First-principles data

When an O atom (bonded to 2 In and 2 Zn; 3.32 Å from the defect) at interstitial H (charge -1; as a hydroxyl; nearest metals Zn at 2.5 Å, In at 2.7 Å, In at 2.7 Å, Zn at 3.1 Å and In at 3.3 Å) in reduced-density amorphous InGaZnO4 (ρ = 5.24 g cm⁻³) is calculated with HSE06 on r²SCAN geometries (remark: such values missed their lab check; a learned potential made the glass; it may ionize in a larger cell; metals trap two of the electrons, and in HSE06 such forms are almost never as stable as charge +1; includes a lasting rearrangement of the glass), the ¹⁷O C_Q is 4.17 MHz.